Calculated properties

1. hexagonal MnMgAs (P-62m): r²SCAN enthalpy of formation -0.44 eV/atom